| Compound | Case | Method | Remark | O 1s binding energy shift in the initial-state approximation, relative to the O mean in the pristine film [eV] | Initial-state chemical shift of the O 1s XPS binding energy from the same atom's defect-free value [eV] |
|---|---|---|---|---|---|
| amorphous InGaZnO_x (In/Ga/Zn molar ratio 3/2/1) | O atom (bonded to 2 In and 2 Ga; 3.87 Å from the defect) at interstitial H (charge +1; as a hydroxyl; nearest metals Ga at 2.4 Å, In at 2.5 Å, In at 2.8 Å, In at 2.9 Å and In at 3.0 Å) | DFT-r2SCAN | not checked against measurements; a learned potential made the glass; without the cell's charged background, about 0.2 eV higher per unit of positive charge; with the core hole its sign may differ | 0.41 | 0.08 |
| gallium zinc oxide (amorphous, 1 Ga per 5 Zn) | O atom (bonded to 4 Zn; 3.17 Å from the defect) at an O vacancy (charge 0; the missing O was bonded to 1 Ga and 3 Zn; nearest metals Ga at 1.4 Å, Zn at 1.7 Å, Zn at 2.0 Å, Zn at 2.3 Å and Zn at 3.4 Å) | DFT-r2SCAN | not checked against measurements; a learned potential made the glass; with the core hole its sign may differ | 0.17 | -0.19 |
| indium gallium oxide (amorphous, 1 In per 2 Ga) | O atom (bonded to 1 In and 2 Ga; 2.34 Å from the defect) at an O vacancy holding two H (charge +2; as one H on metal and a hydroxyl; the missing O was bonded to 1 In and 2 Ga; nearest metals Ga at 1.9 Å, In at 2.2 Å, Ga at 2.5 Å, Ga at 2.8 Å and Ga at 3.6 Å) | DFT-r2SCAN | not checked against measurements; a learned potential made the glass; without the cell's charged background, about 0.2 eV higher per unit of positive charge; with the core hole its sign may differ | 0.09 | 0.64 |
| indium zinc oxide (amorphous, 2 In per 1 Zn) | O atom (bonded to 1 In and 3 Zn; 3.43 Å from the defect) at an O vacancy (charge +2; the missing O was bonded to 3 In and 1 Zn; nearest metals In at 2.3 Å, Zn at 2.4 Å, In at 2.7 Å, In at 2.8 Å and In at 3.0 Å) | DFT-r2SCAN | not checked against measurements; a learned potential made the glass; includes a lasting rearrangement of the glass; without the cell's charged background, about 0.2 eV higher per unit of positive charge; with the core hole its sign may differ | 0.18 | 0.17 |